Calculated properties

compound; space group; system; functional; remark; result; measured
GaZr2N; P63/mmc, hexagonal; -; r2SCAN; -; "r2SCAN plasma frequency 4.04 eV; 300 K resistivity of 8-nm-wide square nanowires calculated with the r²SCAN functional 44.1 μΩ·cm; phonon contribution to the resistivity at 77 K (Ziman formula, r2SCAN meta-GGA) 4.49 μΩ·cm; r2SCAN phonon-limited TCR at 300 K 0.38 % per K; Drude momentum relaxation time at T = 300 K calculated with r²SCAN 10.3 fs; ratio of the largest to the smallest principal resistivity 1.19"; -
CuCs2GeBr2Cl4; I4/mmm, tetragonal; spin polarization neglected; r2SCAN+rVV10; -; "crystallographic density D_x 4.38 g cm⁻³; cohesive energy E_c 3.21 eV/atom; N(E_F) 0.126 per eV per atom"; -
RhFeLa2O6; R-3, rhombohedral; -; r2SCAN+U; -; ΔH_f -2.66 eV/atom; -
SmSCl; Pmmn; -; r2SCAN+rVV10; 4f moments left out; net spin moment 0.00 μ_B/atom; -
OsSi2; C2/m, monoclinic; -; r2SCAN; -; "crystallographic density D_x 9.65 g cm⁻³; formation energy with respect to competing phases 72 meV/atom; cohesive energy E_c 6.23 eV/atom"; OsSi2 (orthorhombic, Cmce): density 9.66 g/cm³ (X-ray density, X-ray diffraction)
SnP2Se6; R3, rhombohedral; -; r2SCAN+rVV10; -; "crystallographic density D_x 4.64 g cm⁻³; cohesive energy E_c 3.21 eV/atom"; -
PdHfGe; F-43m, cubic; -; r2SCAN+rVV10; -; net spin moment 0.00 μ_B/atom; -
YMg2In; P4/mmm; -; r2SCAN; -; cell volume per atom 24.3 Å³ per atom; -
BaLi3; P-3m1, trigonal; -; r2SCAN; -; cell volume per atom 33.8 Å³ per atom; -
PdLiH2; R-3m, rhombohedral; -; r2SCAN; -; ΔH_f -0.26 eV/atom; -
IrMg3; P63/mmc, hexagonal; -; PBE; -; ΔH_f -0.31 eV/atom; -
KSnO3H3; R3, rhombohedral; -; r2SCAN+rVV10; -; cell volume per atom 17.3 Å³ per atom; -